{"formula": "Al8 Cu4 Zr1", "sg": "C2/m, #12", "case": "Cd dopant on an Al site (CdAl) (12-fold site), 1 in every 16 substituted", "xc": "DFT-r2SCAN", "density of states within about 0.4 eV of the Fermi energy [states/eV per atom]": 0.296}
{"formula": "Pd3Bi2S2", "sg": "C2/m", "xc": "DFT-HSE06", "density of states within about 0.4 eV of the Fermi energy [states/eV per atom]": 0.235}
{"formula": "Co1 In1 S3 Ti1", "sg": "P2_1/m, #11", "xc": "optPBE-vdW", "density of states within about 0.4 eV of the Fermi energy [states/eV per atom]": 0.470, "electron spin polarization in an energy window around EF [%]": -12.47, "max. atomic spin moment ms [Bohr magnetons]": 1.099}
{"formula": "B2 La2 N2 Ni1 Rh1", "sg": "P-4m2, #115", "case": "neutral N vacancy (VN), supercell size: 32 atoms", "xc": "DFT-r2SCAN", "density of states within about 0.4 eV of the Fermi energy [states/eV per atom]": 0.332}
{"formula": "Ge6 Mo3 Si2 Ta1", "sg": "Pm, #6", "case": "neutral Mo vacancy (VMo) (next to 7 Ge and 2 Si), supercell size: 24 atoms", "xc": "DFT-PBEsol", "density of states within about 0.4 eV of the Fermi energy [states/eV per atom]": 0.330}
{"formula": "Ba2 Cu1 O3", "sg": "Immm, #71", "xc": "optB88-vdW+U", "density of states within about 0.4 eV of the Fermi energy [states/eV per atom]": 0.130}
{"formula": "Ga4 Mg1 Rh2", "sg": "P4_2/mnm, #136", "case": "neutral Mg on the Rh site (MgRh), supercell size: 28 atoms", "xc": "DFT-PBEsol", "density of states within about 0.4 eV of the Fermi energy [states/eV per atom]": 0.352}
{"formula": "Bi5 Se8", "sg": "F-43m, #216", "xc": "DFT-PBEsol", "remark": "doubtful: the average over energy may be far from the value at the Fermi level itself, and can even change the other way", "density of states within about 0.4 eV of the Fermi energy [states/eV per atom]": 0.422}
{"formula": "Ge3 Ni2 Zr2", "sg": "P2_1/m, #11", "case": "Au dopant on a Ni site (AuNi), 1 in every 8 substituted", "xc": "DFT (LDA)", "density of states within about 0.4 eV of the Fermi energy [states/eV per atom]": 0.494}
{"formula": "Al4 Ca3 Pd4", "sg": "I-42m, #121", "xc": "DFT (LDA)", "density of states within about 0.4 eV of the Fermi energy [states/eV per atom]": 0.480}
{"formula": "Ag5 Mg1 Pd6", "sg": "C2/m, #12", "xc": "DFT-r2SCAN", "density of states within about 0.4 eV of the Fermi energy [states/eV per atom]": 0.401}
{"formula": "C1 O1 Zr4", "sg": "P2/m, #10", "case": "neutral Zr vacancy (VZr) (next to 1 C and 2 O), supercell size: 24 atoms", "xc": "DFT-PBEsol", "density of states within about 0.4 eV of the Fermi energy [states/eV per atom]": 0.791}
{"formula": "BaSb2P", "sg": "C2/m", "xc": "DFT-PBEsol", "density of states within about 0.4 eV of the Fermi energy [states/eV per atom]": 0.159}
{"formula": "Au4 Ga1 Sb2 Sn1", "sg": "I4/mmm, #139", "case": "neutral Sb on the Au site (SbAu) (next to 1 Ga, 4 Sb and 1 Sn), supercell size: 32 atoms", "xc": "DFT-r2SCAN", "density of states within about 0.4 eV of the Fermi energy [states/eV per atom]": 0.404}
{"formula": "Au1 Cu1 Mg3 Pd1 Y3", "sg": "P3, #143", "case": "neutral Au self-interstitial (Au(i)), supercell size: 27 atoms", "xc": "r2SCAN+SOC", "density of states within about 0.4 eV of the Fermi energy [states/eV per atom]": 0.661}
{"formula": "Ni3 Si2 Sr1", "sg": "P6_3/mmc, #194", "case": "neutral Ni vacancy (VNi) (7-fold site), supercell size: 36 atoms", "xc": "r2SCAN+rVV10", "density of states within about 0.4 eV of the Fermi energy [states/eV per atom]": 0.459}
{"formula": "Li8 Pb3", "sg": "C2/m, #12", "xc": "DFT-HSE06", "density of states within about 0.4 eV of the Fermi energy [states/eV per atom]": 0.194}
{"formula": "Au1 Ba1 Sb1 Se3", "sg": "P2_1/m, #11", "xc": "DFT-PBEsol", "density of states within about 0.4 eV of the Fermi energy [states/eV per atom]": 0.119}
{"formula": "Ag7 Rh1", "sg": "Fm-3m, #225", "case": "Zn dopant on an Ag site (ZnAg) (next to 12 Ag), with 14.3% zinc", "xc": "DFT (LDA)", "density of states within about 0.4 eV of the Fermi energy [states/eV per atom]": 0.429}
{"formula": "Al4 Au3 Sb1 Sr2", "sg": "P-4m2, #115", "case": "In dopant on an Au site (InAu) (4-fold site), 1 in every 12 substituted", "xc": "r2SCAN+SOC", "density of states within about 0.4 eV of the Fermi energy [states/eV per atom]": 0.376}
{"formula": "ordered MoS0.5TeSe0.5", "sg": "Pm, #6", "xc": "r2SCAN-L", "density of states within about 0.4 eV of the Fermi energy [states/eV per atom]": 0.340}
{"formula": "Ag3 Mn3 Se8 V1", "sg": "R-3m, #166", "case": "neutral vanadium self-interstitial, supercell size: 30 atoms", "xc": "DFT-r2SCAN", "density of states within about 0.4 eV of the Fermi energy [states/eV per atom]": 0.379, "electron spin polarization in an energy window around EF [%]": 96.79, "net spin magnetisation per cell [Bohr magnetons]": 31, "max. atomic spin moment ms [Bohr magnetons]": 4.096}
{"formula": "Al3 La1 Ni2", "sg": "P6/mmm, #191", "case": "neutral Al vacancy (VAl), supercell size: 36 atoms", "xc": "DFT-PBEsol", "density of states within about 0.4 eV of the Fermi energy [states/eV per atom]": 0.660}
{"formula": "MgLa2Si2", "sg": "P4/mbm", "xc": "HSE12", "density of states within about 0.4 eV of the Fermi energy [states/eV per atom]": 0.253}